Simulation summary

At the r2SCAN level, TiHg (No. 123) shows a largest atomic magnetic moment of 1.01 μ_B, a magnetization of 0.00 T, an absolute spin polarisation at the Fermi level of 0.0 % and a magnetic energy difference ΔE = E_other − EFM (lowest-energy other order) of -5 meV per magnetic atom. According to r2SCAN, FeCo2Si2 (No. 12) has a largest atomic magnetic moment of 3.00 μ_B, a magnetization of 0.88 T, an absolute spin polarisation at the Fermi level of 100 % and a magnetic energy difference ΔE = E_other − EFM (lowest-energy other order) of 59 meV per magnetic atom. According to r2SCAN, LiTi4MnBi2 (I4/mcm) (remark: the magnetic order is undecided) has a largest atomic magnetic moment of 2.26 μ_B, a magnetization of 0.00 T, an absolute spin polarisation at the Fermi level of 0.0 % and a magnetic energy difference ΔE = E_other − EFM (lowest-energy other order) of -1 meV per magnetic atom. At the r2SCAN level, ThMnNi4 (Cmmm) shows a largest atomic magnetic moment of 3.48 μ_B, a magnetization of 0.62 T, an absolute spin polarisation at the Fermi level of 29 % and a magnetic energy difference ΔE = E_other − EFM (lowest-energy other order) of 59.9 meV per magnetic atom. At the r2SCAN+U level, SrCo(BO3)2 (R-3) shows a largest atomic magnetic moment of 1.12 μ_B, a magnetization of 0.00 T and a magnetic energy difference ΔE = E_other − EFM (lowest-energy other order) of -4 meV per magnetic atom. According to r2SCAN, Y2Cr4Al3C3 (No. 12) has a largest atomic magnetic moment of 1.53 μ_B, a magnetization of 0.00 T, an absolute spin polarisation at the Fermi level of 0.0 % and a magnetic energy difference ΔE = E_other − EFM (lowest-energy other order) of -39 meV per magnetic atom. According to r2SCAN+U, Cr3MoO8 (No. 65) (remark: the magnetic order is undecided) has a largest atomic magnetic moment of 2.25 μ_B, a magnetization of 0.77 T, an absolute spin polarisation at the Fermi level of 100 % and a magnetic energy difference ΔE = E_other − EFM (lowest-energy other order) of 3.3 meV per magnetic atom. At the r2SCAN level, CrWI2Cl4 (P-1) shows a largest atomic magnetic moment of 2.59 μ_B, a magnetization of 0.00 T and a magnetic energy difference ΔE = E_other − EFM (lowest-energy other order) of -176 meV per magnetic atom.